clean W(110), surface W atom (bonded to 10 W, and to 3 C of the adsorbate; 0.1 Å above the adsorbate-free surface's top heavy atom) beside reacted hexafluorobutadiene (split into 3 × F (on W) and C4F3 (on W)), 0.88 nm⁻² coverage; r²SCAN+rVV10 (remark: other products may be lower); shortest W–W bond 2.68 angstrom; max. W-W bond distance 3.23 angstrom; shortest W(surface)–C(adsorbate) bond length 2.28 angstrom; longest surface–adsorbate W–C bond 2.39 angstrom